{"formula": "Mg2Y3", "sg": "P4/mmm", "case": "at 4.5 GPa", "xc": "optPBE-vdW", "optical reflectivity at a wavelength of 589 nm [%]": 56.41, "refractive index at 589 nm": 2.852, "extinction coefficient k at 589 nm": 3.367, "extinction coefficient k at 193 nm": 1.868}
{"formula": "CaCu2VS4", "sg": "I-42m", "case": "at 3 GPa", "xc": "DFT-PBEsol", "optical reflectivity at a wavelength of 589 nm [%]": 36.73, "refractive index at 589 nm": 3.385, "extinction coefficient k at 589 nm": 1.474, "refractive index at 193 nm": 1.782, "extinction coefficient k at 193 nm": 1.279}
{"formula": "tetragonal YCoIn5", "sg": "P4/mmm, #123", "xc": "WC", "optical reflectivity at a wavelength of 589 nm [%]": 66.59, "refractive index at 589 nm": 3.702, "extinction coefficient k at 589 nm": 4.713, "refractive index at 193 nm": 0.689, "extinction coefficient k at 193 nm": 2.232}
{"formula": "monoclinic SnBiTe3", "sg": "P21/m, #11", "xc": "DFT-r2SCAN", "optical reflectivity at a wavelength of 589 nm [%]": 50.33, "refractive index at 589 nm": 4.977, "extinction coefficient k at 589 nm": 2.087, "refractive index at 193 nm": 0.871, "extinction coefficient k at 193 nm": 1.841}
{"formula": "rock-salt tin telluride", "case": "+1% strain applied along the [111] axis", "xc": "vdW-DF-cx", "optical reflectivity at a wavelength of 589 nm [%]": 72.71, "refractive index at 589 nm": 3.281, "extinction coefficient k at 589 nm": 5.456, "refractive index at 193 nm": 1.510, "extinction coefficient k at 193 nm": 2.076, "experiment": "unstrained SnTe (rock salt, Fm-3m): refractive index = 6.5 (300 K)"}
{"formula": "trigonal In3LaAs2", "sg": "P-3m1, #164", "case": "fixed Li3LaAs2 cell", "xc": "WC", "optical reflectivity at a wavelength of 589 nm [%]": 72.24, "refractive index at 589 nm": 2.636, "extinction coefficient k at 589 nm": 4.977, "refractive index at 193 nm": 0.824, "extinction coefficient k at 193 nm": 2.264}
{"formula": "rhombohedral Y2ScTiO6", "sg": "R-3, #148", "xc": "DFT-PBEsol", "optical reflectivity at a wavelength of 589 nm [%]": 12.42, "refractive index at 589 nm": 2.075, "extinction coefficient k at 589 nm": 0.148, "refractive index at 193 nm": 2.610, "extinction coefficient k at 193 nm": 1.118}
{"formula": "orthorhombic Ti4AlGa", "sg": "Cmmm, #65", "case": "fixed V4AlGa cell", "xc": "DFT-PBEsol", "optical reflectivity at a wavelength of 589 nm [%]": 54.18, "refractive index at 589 nm": 3.624, "extinction coefficient k at 589 nm": 3.202, "refractive index at 193 nm": 1.390, "extinction coefficient k at 193 nm": 1.807}
{"formula": "monoclinic Ag2ZnSnSeTe3", "sg": "Cm, #8", "xc": "v2-sregTM", "optical reflectivity at a wavelength of 589 nm [%]": 27.70, "refractive index at 589 nm": 3.064, "extinction coefficient k at 589 nm": 0.659, "refractive index at 193 nm": 1.453, "extinction coefficient k at 193 nm": 2.137}
{"formula": "triclinic WMo2", "sg": "P-1, #2", "case": "pressure: 15 GPa", "xc": "DFT-PBEsol", "optical reflectivity at a wavelength of 589 nm [%]": 58.48, "refractive index at 589 nm": 4.221, "extinction coefficient k at 589 nm": 3.661, "refractive index at 193 nm": 1.172, "extinction coefficient k at 193 nm": 3.507}
{"formula": "GeTe", "sg": "Pm-3m", "xc": "DFT-PBEsol", "optical reflectivity at a wavelength of 589 nm [%]": 75.65, "refractive index at 589 nm": 2.750, "extinction coefficient k at 589 nm": 5.578, "refractive index at 193 nm": 0.618, "extinction coefficient k at 193 nm": 2.386, "experiment": "GeTe (R3m): refractive index = 6 (polycrystal, 298 K, zero-frequency limit, electronic part only)"}
{"formula": "cubic potassium niobate", "sg": "Pm-3m, #221", "case": "-1% strain applied along the [001] axis", "xc": "HSE06+BSE", "optical reflectivity at a wavelength of 589 nm [%]": 20.18, "refractive index at 589 nm": 2.631, "experiment": "unstrained KNbO3 (Amm2): refractive index = 2.3"}